Calculated properties

vacant O site near the boundary between non-crystalline Al2O3 and non-crystalline In3GaZn2O8, z = 2.6 Å into a-In3GaZn2O8 (z = 0 at interface 1), bonding neighbors: 3 In, 1 Zn by HISS (remark: one site in one model; the glass itself may hold the carrier; the defect moves or rebonds away from this site; a lower structure may be missing; the same calculation in HSE06 missed its lab check) => (+2/0) charge transition level above the a-In3GaZn2O8 VBM 2.68 eV
oxygen-vacancy–nitrogen complex near the interface of an amorphous HfO2 film on amorphous In3GaZn2O8, distance from interface 2 into the amorphous In3GaZn2O8: 0.5 Å by HISS (remark: one site in one model; a metastable level in HSE06; the glass itself may hold the carrier; includes a wider rearrangement of the stack; the same calculation in HSE06 missed its lab check) => (0/-1) charge transition level above the a-In3GaZn2O8 VBM 2.71 eV